Compound & Case & Functional & Remark & Result \\
\hline
(111) face of bare aluminum & ordered monolayer of the carboxylic acid C13H10O2 (R-COOH → RCOO* + ½ H2, R = biphenyl-4-yl), 4.84 molecules/nm², 2 per cell & optB88-vdW on rev-vdW-DF2 geometries & this kind of calculation missed its lab check; such changes were mostly too negative; noisy by about 0.05 eV; a thicker slab binds a little more weakly & ΔWF upon coating -1.52 eV \\
clean rutile SnO$_2$(110) & ordered monolayer of the amine C8H19N (R-NH2 → RNH2*, R = octyl), 4.66 molecules/nm², 2 per cell & r²SCAN+rVV10 on rev-vdW-DF2 geometries & this kind of calculation missed its lab check; sensitive to the slab's thickness; such changes were mostly too negative; not every molecule is bonded to the surface & work function change upon coating (vacuum level shift, no band bending) -2.14 eV \\
(111) face of bare silver & ordered monolayer of the thiol C7H8S (R-SH → RS* + ½ H2, R = benzyl), 3.97 molecules/nm², 2 per cell & BEEF-vdW on rev-vdW-DF2 geometries & this kind of calculation missed its lab check; without the metal adatoms that real thiolates bind; such changes were mostly too negative & ΔWF upon coating -0.40 eV \\
clean α-Al$_2$O$_3$(0001) surface & ordered monolayer of the carboxylic acid C8H8O2 (R-COOH → RCOO* + H*, R = benzyl, H* on a surface anion), 3.41 molecules/nm², 2 per cell & BEEF-vdW on rev-vdW-DF2 geometries & this kind of calculation missed its lab check; such changes were mostly too negative & work function change upon coating (vacuum level shift, no band bending) -1.13 eV \\
(111) face of bare platinum & ordered monolayer of the thiol C7H8S (R-SH → RS* + ½ H2, R = benzyl), 3.75 molecules/nm², 1 per cell & optB88-vdW on rev-vdW-DF2 geometries & this kind of calculation missed its lab check; such changes were mostly too negative; noisy by about 0.05 eV & ΔWF upon coating -2.01 eV \\
bare ZnO(10-10) in the wurtzite structure & ordered monolayer of the phosphonic acid C12H11O3P (R-PO(OH)2 → RPO3H* + H*, R = biphenyl-4-yl, H* on a surface anion), 2.98 molecules/nm², 1 per cell & optB88-vdW on rev-vdW-DF2 geometries & this kind of calculation missed its lab check; such changes were mostly too negative & work function change upon coating (vacuum level shift, no band bending) -0.56 eV \\
bare GaN(10-10) & ordered monolayer of the sulfonic acid C18H38O3S (R-SO3H → RSO3* + H*, R = octadecyl, H* on a surface anion), 3.04 molecules per nm², 1 per cell & BEEF-vdW on rev-vdW-DF2 geometries & this kind of calculation missed its lab check; such changes were mostly too negative & work function change upon coating (vacuum level shift, no band bending) -0.34 eV \\
bare RuAl(110) surface & ordered monolayer of the amine C12H27N (R-NH2 → RNH2*, R = dodecyl), 3.19 molecules/nm², 2 per cell & rev-vdW-DF2 & this kind of calculation missed its lab check; r2SCAN+rVV10's magnetism here may be an artefact; such changes were mostly too negative & ΔWF upon coating -2.32 eV \\
clean rutile TiO$_2$(110) & ordered monolayer of the phosphonic acid C10H6F17O3P (R-PO(OH)2 → RPO3H* + H*, R = 1H,1H,2H,2H-perfluorodecyl, H* on a surface anion), 2.61 molecules/nm², 1 per cell & rev-vdW-DF2 & this kind of calculation missed its lab check; sensitive to the slab's thickness; such changes were mostly too negative & work function change upon coating (vacuum level shift, no band bending) 0.25 eV \\
bare AlN(10-10) surface & ordered monolayer of the alcohol C10H5F17O (R-OH → RO* + H*, R = 1H,1H,2H,2H-perfluorodecyl, H* on a surface anion), 2.16 molecules/nm², 1 per cell & BEEF-vdW on rev-vdW-DF2 geometries & this kind of calculation missed its lab check; such changes were mostly too negative & work function change upon coating (vacuum level shift, no band bending) -0.32 eV \\